Compound	Space group	System	Functional	Remark	Specific surface energy [J/m^2]
InGa$_{4}$P$_{5}$	I$\bar{4}$m2	(1 0 0)-oriented surface, film 7.8 angstroms in thickness	mBEEF	doubtful: it includes the strain energy of another functional's geometry	0.78